Calculated properties

Calculations on [Fe(C2H8N2)3]³⁺ in aqueous solution (octahedral, doublet, ligand bound by 6 amine N; ligand, in any protonation state: ethylenediamine) with ωB97M-V/SMD//B3LYP-D4 with no outer waters yield a HOMO energy of -11.214 eV, a LUMO energy (may be a diffuse state) of -0.538 eV, a continuum solvation energy of -1687.0 kJ/mol and a dipole moment (about the center of mass) of 0.10 D. With ωB97M-V/SMD//B3LYP-D4 with no outer waters, we obtain for [Cr(C2H5O7P2)(OH)(H2O)3]- in aqueous media (octahedral, quartet, ligand bound by 2 phosphoryl O, protonated at alcohol O and phosphoryl O; ligand, in any protonation state: 1-hydroxyethane-1,1-diphosphonate) a HOMO energy of -9.651 eV, a LUMO energy (may be a diffuse state) of 0.563 eV, a continuum solvation energy of -508.6 kJ/mol and a dipole moment (about the center of mass) of 27.41 D. With ωB97M-V/SMD//B3LYP-D4 with no outer waters, we obtain for aqueous-phase [Mn(H3SiO4)(H2O)5]2+ (octahedral, quintet, ligand bound by 1 O, protonated at O ×3; ligand, in any protonation state: silicate) a HOMO energy of -11.117 eV, a LUMO energy (may be a diffuse state) of -1.884 eV, a continuum solvation energy of -921.1 kJ/mol and a dipole moment (about the center of mass) of 14.88 D. Calculations on [TaO(C2H3O2)(OH)4]²⁻ in aqueous solution (distorted octahedral, singlet, ligand bound by 1 carboxyl O; ligand, in any protonation state: acetate) with ωB97M-V/SMD//B3LYP-D4 with no outer waters yield a HOMO energy of -9.804 eV, a LUMO energy (may be a diffuse state) of 0.963 eV, a continuum solvation energy of -878.9 kJ/mol and a dipole moment (about the center of mass) of 10.33 D.